Simulation summary

compound & case & functional & bond length from Mo to Cl [Å] & bond length from Mo to oxo [Å] & shortest bond length from Mo to hydroxide [Å] & longest bond length from Mo to hydroxide [Å] & shortest bond length from Mo to water [Å] & longest bond length from Mo to water [Å] \\
\hline
aqueous [MoOCl(OH)2(H2O)2] & distorted octahedral, doublet & B3LYP-D4/C-PCM with no outer waters & 2.431 & 1.683 & 1.929 & 1.937 & 2.206 & 2.406 \\